Simulation summary

We ran vdW-DF2 on Ag substituting for Au in HfAuN (space group R-3m) (1 in 8) and found that its energy of substitution is 0.72 eV.
When Ga substituting for Si in YRe4Si2 (space group P42/mnm) (1 in 8) is calculated with r²SCAN, the energy of substitution is 1.15 eV.